crystal, space group, method, remark, result, expt.
Au2In4Bi, R-3m, r2SCAN meta-GGA, -, root-mean-square band velocity at E_F 10.22 10⁵ m/s; unscreened plasma frequency along a 6.12 eV; ω_p (E ∥ b) 6.12 eV; plasma frequency ω_p along c 6.78 eV, -
Dy2Ge6O2Se7, P-3m1, rev-vdW-DF2, 4f moments left out, magnetic moment per atom 0.00 μ_B/atom, -
Ag3Br, Pmma, rev-vdW-DF2, -, ρ 7.75 g/cm3; formation energy with respect to competing phases 49 meV/atom; electronic density of states at the Fermi level N(E_F) 0.19 per eV per atom, -
Cs2TlP7, Cc, r2SCAN+rVV10, -, ρ 3.69 g/cm3; formation energy with respect to competing phases 16 meV/atom; atomisation energy per atom 3.24 eV atom⁻¹, -
rhodium dioxide (RhO2), P4_2/mnm, r2SCAN meta-GGA, -, ρ 7.18 g/cm3; formation energy with respect to competing phases -211 meV/atom; atomisation energy per atom 4.65 eV atom⁻¹; electronic density of states at the Fermi level N(E_F) 0.43 per eV per atom, density 7.19 g/cm³
GeSi4S6, F-43m, r2SCAN meta-GGA, -, ρ 2.30 g/cm3; formation energy with respect to competing phases 40 meV/atom; atomisation energy per atom 4.24 eV atom⁻¹, -
B3N2, I-43d, "r2SCAN with independent particles and HSE06's gap, at 589 nm", -, double refraction at 589 nm (if that is longer than the direct-gap wavelength) 0.000; refractive index n at 589 nm (below the direct band gap) 2.27, -
V3B7O13I, F-43c, r2SCAN+U, -, volume 9.6 Å³/atom, -